InGaZnO4 (amorphous), O atom (bonded to 1 In, 1 Ga and 1 Zn; 3.03 Å from the defect) at interstitial H (charge -1; as H on metal; nearest metals Zn at 1.7 Å, Ga at 1.7 Å, Ga at 3.1 Å, In at 3.4 Å and In at 3.4 Å); DFT-r2SCAN (remark: such values missed their lab check; a learned potential made the glass; usually not the lowest form at this charge; includes a lasting rearrangement of the glass); C_Q(¹⁷O) 5.79 MHz; electric-field-gradient (EFG) asymmetry η 0.17